Calculated properties

| Compound | Symmetry | System | Functional | Remark | Result |
|---|---|---|---|---|---|
| isolated slab of 6 cation layers cleaved from bulk brookite TiO2 parallel to (100) | - | reference cell for hkl: 9.2 × 5.4 × 5.1 Å, adsorbate loading per face: 3 H2O per 28 Å² | r2SCAN+rVV10 | not checked against measurements | avg. cation Bader charge, cation layer no. 1 from surface, avg. of both faces 2.31 e; avg. cation Bader charge, cation layer no. 2 from surface, avg. of both faces 2.36 e; avg. cation Bader charge, cation layer no. 3 from surface, avg. of both faces 2.35 e |
| SiH(NMe2)3 adsorbed on Si(100)-(2×1), with one NH2 and one H on each dimer, and every NH2 on the same side of the row | - | 0.85 intact molecules per nm² | rev-vdW-DF2//r2SCAN+rVV10 | not checked against measurements | energy of adsorption, negative when adsorption is favorable -0.57 eV |
| Li–Ge pair (neutral atoms, isolated) | - | lowest electronic state found, unrestricted calculation | scalar-relativistic r2SCAN | - | difference between the numbers of majority- and minority-spin electrons at 1.3 Å 1; difference between the numbers of majority- and minority-spin electrons at 1.4 Å 1; difference between the numbers of majority- and minority-spin electrons at 1.5 Å 3; difference between the numbers of majority- and minority-spin electrons at 1.6 Å 3; difference between the numbers of majority- and minority-spin electrons at 1.8 Å 3; difference between the numbers of majority- and minority-spin electrons at 2 Å 3 |
| amorphous InGaZnO_x (In/Ga/Zn molar ratio 3/2/1) | - | O atom (bonded to 3 In at 2.09 to 2.13 Å), non-defective cell, melt-quench realization 1 | HSE06 on r2SCAN geometries | such values missed their lab check; a learned potential made the glass | C_Q (e²qQ/h) of ¹⁷O 4.95 MHz |
| gas-phase dissociative electron attachment e⁻ + EtC≡CEt → CH3CH2CC⁻ + C2H5 | - | parent molecule: 3-hexyne | r2SCAN-D4//ωB97X-D3(BJ) | not checked against measurements | 0 K thermochemical threshold energy 2.34 eV |
| rutile TiO2 with 2 Ti replaced by Al and 1 oxygen vacancy in a supercell of 16 formula units | - | (101) film with 50% of its lattice mismatch to IrO2 taken up as strain, most stable arrangement identified, space group P1, axes as in ideal rutile | DFT (PBEsol) | the same calculation in PBEsol on the r2SCAN+rVV10 structure missed its lab check; the rutile cell can't hold a distortion that may lower it; functionals give different space groups; for one orientation of the dopants | a-axis high-frequency permittivity ε∞ 6.25; ε^∞_bb 6.15; optical permittivity ε∞ along c 7.59 |
| stack of monoclinic ZrO2(001) on amorphous SiO2 | - | int. 2 | HSE06 hybrid DFT | one small model of the interface; this method missed its lab check | valence band offset (VBM of monoclinic ZrO2 less that of amorphous SiO2) 0.63 eV; conduction band offset (CBM of amorphous SiO2 less that of monoclinic ZrO2) 1.64 eV |
| rock-salt magnesium monoxide | - | point defect H_i, defects of charge -1 at 1 × 10²⁰ cm⁻³, no scattering by free electrons or holes | r2SCAN + T-matrix and Boltzmann transport | this method missed its lab check on dopants that give free carriers; the defect's scattering is probably a little low | average defect scattering rate of 2 THz phonons from the force-constant difference alone 8.4 ns⁻¹; average defect scattering rate of 3 THz phonons from the force-constant difference alone 51 ns⁻¹; average defect scattering rate of 4 THz phonons from the force-constant difference alone 150 ns⁻¹; average defect scattering rate of 6 THz phonons from the force-constant difference alone 290 ns⁻¹; average defect scattering rate of 8 THz phonons from the force-constant difference alone 150 ns⁻¹; average defect scattering rate of 12 THz phonons from the force-constant difference alone 150 ns⁻¹ |
| Ba3Sn5 | Cmcm, orthorhombic | r²SCAN meta-GGA geometry, axes labelled c, a, b from longest to shortest | r2SCAN + SOC | - | ballistic conductance per unit area across the (111) plane 0.178 ×10¹⁵ S/m² |
| wurtzite gallium mononitride | - | point defect V_Ga, spin magnetic moments of 0 and 1 μB in charge states +1 and 0, respectively, metastable in charge state 0 | HSE06 hybrid DFT | the spin is unsure; may be a broken-symmetry spin state; such values missed their lab check | structural relaxation energy of the q = +1 state from the atomic positions of the q = 0 state 0.61 eV; Huang–Rhys factor in charge state +1, starting from the geometry of charge state 0 16; energy of the effective phonon mode at charge +1, 1D configuration coordinate for the +1/0 transition 33 meV; structural relaxation energy of the q = 0 state from the atomic positions of the q = +1 state 0.48 eV; Huang–Rhys factor in charge state 0, starting from the geometry of charge state +1 12; energy of the effective phonon mode at charge 0, 1D configuration coordinate for the +1/0 transition 32 meV |
| YAl3N4 | Cm | Zn on Y's site, an ordered alloy | HSE06 hybrid DFT | a charge may not be stable; not checked against measurements | FWHM at room temperature of the luminescence from electron capture by a centre of charge 0 0.58 eV |
| gaseous AlH(NEtMe2) | - | name: (ethyldimethylamine)hydridoaluminium | ωB97M-V//ωB97X-D3(BJ) | - | ΔE for cation relaxation from the neutral equilibrium structure -0.36 eV |
| amorphous Ga-Zn oxide (Ga:Zn = 1:1) | - | Ga atom (bonded to 5 O; 3.35 Å from the defect) at an O vacancy holding one H (charge +1; as H on metal; the missing O was bonded to 2 Ga and 2 Zn; nearest metals Zn at 1.8 Å, Zn at 2.0 Å, Ga at 2.5 Å, Zn at 3.0 Å and Ga at 3.0 Å) | r2SCAN meta-GGA | not checked against measurements; a learned potential made the glass; without the cell's charged background, about 0.2 eV higher per unit of positive charge; with the core hole its sign may differ | Ga 1s binding energy shift in the initial-state approximation, relative to the Ga mean in the pristine film 0.23 eV; initial-state Ga 1s core-level shift (CLS) from the same atom's binding energy in the pristine structure 0.09 eV |
| vacancy-compensated Tb-doped ZrO2 (monoclinic, P21/c) with 6.25% Tb on cation sites and 1.56% vacancies on O sites | - | fully relaxed, single Zr30Tb2O63 SQS | DFT-LDA | not checked against measurements | mean optical dielectric constant 5.20 |
| (101) facet of SiO2 (α-cristobalite) terminated by OCH3 at an areal density of 4.9 nm⁻² | - | band of the O-C stretch of CH3 bonded to O (mixed with the Si-O stretch of O bonded to C and Si; skeletal bend at Si bonded to four O; 8 modes per cell), 1.6 nm² surface cell | DFT (PBEsol) | not checked against measurements | IIR per cell (E ⊥ surface) 170 km/mol |
| amorphous InGaZnO_x (In/Ga/Zn molar ratio 3/1/2) | - | Ga atom (bonded to 5 O; 2.98 Å from the defect) at interstitial H (charge -1; as a hydroxyl; nearest metals Zn at 2.2 Å, In at 2.4 Å, In at 2.6 Å, In at 2.7 Å and Ga at 3.0 Å) | LAK on r2SCAN geometries | such values missed their lab check; a learned potential made the glass; metals trap two of the electrons, and in HSE06 such forms are almost never as stable as charge +1 | C_Q (e²qQ/h) of ⁷¹Ga -22.0 MHz |
| HfO2:(Nb,N) in the polar Pca2₁ phase, 12.5% cation-site Nb and 6.25% anion-site N | - | σ = 0, Hf28Nb4O60N4 SQS (one configuration), lowest path found for P reversal of 32 f.u., no constraint on the path | r2SCAN meta-GGA | not checked against measurements | ferroelectric switching barrier 64.2 meV per formula unit |
| clean amorphous InGaZnO4 | - | surface Zn atom (bonded to 3 O, and to O of the adsorbate; 1.7 Å below the adsorbate-free surface's top heavy atom) beside intact adsorbed RuO4, θ = 0.86 nm⁻² | PBEsol ΔSCF on r2SCAN+rVV10 geometries | its lab check passed, but had no case like this; one small patch, and a learned potential made the glass; its calibration, in a metal, may not carry over | Zn 2p3/2 binding energy (referenced to the vacuum level of the adsorbate-free surface, calibrated to one measured line) 1027.56 eV |
| a vacancy of S beside a vacancy of S across the layer in free-standing monolayer 1T-SnS2 | - | - | HSE06 hybrid DFT | such values missed their lab check | (2+/+) thermodynamic transition level above the valence band edge 0.67 eV; (2+/+) thermodynamic transition level below the conduction band edge 1.85 eV; vacuum-aligned ε(+2/+1) -6.77 eV; (+/0) thermodynamic transition level above the valence band edge 1.22 eV; (+/0) thermodynamic transition level below the conduction band edge 1.30 eV; vacuum-aligned ε(+1/0) -6.22 eV |
| amorphous In-Zn oxide (In:Zn = 1:2) | - | Zn atom (neighbours O at 1.89, 1.96 and 1.99 Å; H at 1.76 Å; nearest metal Zn at 2.86 Å; 1.76 Å from the defect) at an O vacancy holding one H (charge +1; as H on metal; the missing O was bonded to 1 In and 2 Zn; nearest metals Zn at 1.9 Å, In at 2.0 Å, Zn at 2.0 Å, In at 3.2 Å and Zn at 3.3 Å) | r2SCAN meta-GGA | such values missed their lab check; a learned potential made the glass | nuclear quadrupole coupling constant C_Q of ⁶⁷Zn 17.8 MHz; quadrupolar asymmetry parameter ηQ 0.42 |
| gaseous WSF4⁺ | - | doublet, cation of: tetrafluorosulfidotungsten | ωB97X-D3(BJ) | - | d(W–S) 2.234 angstrom; shortest distance from the central tungsten atom to a ligand fluorine atom 1.796 angstrom; maximum W–F distance (central atom to ligand) 1.813 angstrom; narrowest F–W–F angle 92 degrees; widest F–W–F angle 172 degrees; θ_min(F–W–S) 86 degrees |
| TiSi | Pnma | free-standing 0.91 nm thick (010) film, 5 atomic layers | PBEsol on rescaled r2SCAN geometries | not checked against measurements | energy per atom relative to the bulk crystal at 0 K 0.437 eV/atom; excess energy per unit nominal surface area at 0 K 2.18 J/m^2 |
| gas-phase dissociative ionization e⁻ + AcOtBu → OtBu + CH3CO⁺ + 2 e⁻ | - | parent molecule: tert-butyl acetate | r2SCAN-D4//ωB97X-D3(BJ) | - | 0 K thermochemical threshold energy 11.05 eV |
| gas-phase reaction Zr(NMe2)3(OEt) → ZrH(NMe2)3 + MeCHO | - | - | ωB97M(2)//PBE0-D3(BJ) | not checked against measurements; the saddle lies below the separated products | ΔH‡_298K for a single step 207.4 kJ/mol |
| polar orthorhombic (Pca21) Hf0.5Zr0.5O2 with Cd on 3.12% of the cation sites and compensating vacancies on 1.56% of the O sites | - | fully relaxed, single Zr16Hf15CdO63 SQS | r2SCAN+rVV10 | - | average Bader charge of Cd 1.33 e; average Bader charge of Hf 2.73 e; average Bader charge of Zr 2.69 e; average Bader charge of O -1.35 e |
| gaseous GeHI3 | - | - | PBE0-D3(BJ) | - | coordination bond length Ge-H, central atom to ligand 1.524 angstrom; coordination bond length Ge-I, central atom to ligand 2.501 angstrom; IAO atomic charge at the Ge centre 0.39 e; QTAIM charge on the central Ge 1.16 e |
| interstitial O at the Σ27 35.4° asymmetric GB (1 -4 1)/(-11 -4 5) in fcc Cu | - | 91 sites prescreened with a machine-learned potential, this one at rank 48 from the most stable, 1.23 solute atoms per square nanometre | DFT (PBEsol) | not checked against measurements | solute segregation energy with respect to the most stable solute site in bulk Cu (negative for attraction) -0.79 eV |
| hydroxylated wurtzite ZnO(0001), with 5.6 bridging OH per nm², after replacing 0.9 OH per nm² by F | - | reaction OH(surface) + 1/2 F2(g) → F(surface) + 1/2 O2(g) + 1/2 H2(g), 1.08 nm² cell | HSE06//r2SCAN+rVV10 | not checked against measurements; the polar slab has an unscreened field | average ΔE of reaction over the coverage range from zero to the present coverage -0.75 eV |
| a 6-atom Pt cluster on bare ZrN(100) | - | lowest flat-lying form | r2SCAN+rVV10 | - | minimum Pt-Pt interatomic distance in the cluster 2.59 angstrom; shortest distance to a surface Zr atom 2.54 angstrom; net Bader charge of the cluster -3.83 e; cluster net spin magnetic moment from Hirshfeld analysis 0.0 μB; cluster/support interaction energy with the isolated cluster kept at its adsorbed geometry (positive for attraction) 18.24 eV |
| zero-bias MIM junction of FE Hf0.5Zr0.5O2(001) (Pca2_1) with W(110) on both sides | - | 8 cation planes thick, ordered alloy, bcc W strained to fit the film, abrupt single-domain model, polarization counted from cubic fluorite, polarized from bottom to top, with one O moved from the film's outermost layer into the electrode at the top interface, one per 79 Å², neutral cell, planes counted from the interface that the polarization points away from | r2SCAN+rVV10 | not checked against measurements | defect-induced Δ(E_band − EF) in cation plane 1 -0.02 eV; defect-induced Δ(E_band − EF) in cation plane 2 -0.04 eV; defect-induced Δ(E_band − EF) in cation plane 3 -0.05 eV; defect-induced Δ(E_band − EF) in cation plane 4 -0.07 eV; defect-induced Δ(E_band − EF) in cation plane 5 -0.09 eV; defect-induced Δ(E_band − EF) in cation plane 6 -0.11 eV |
| RuCp adsorbed on Ru(10-11) | - | - | RPBE//rev-vdW-DF2 | the same calculation in rev-vdW-DF2 missed its lab check | E_f [reference phases: Ru(s), CH4(g), H2(g)] 5.54 eV |
| 2H-MoS2 | P63/mmc | Ag on Mo's site | r2SCAN+rVV10 with HSE06 band edges | less sure for a partly filled d or f shell; a charge may not be stable | (+/0) thermodynamic transition level above the valence band edge 0.04 eV; (+/0) thermodynamic transition level below the conduction band edge 1.44 eV |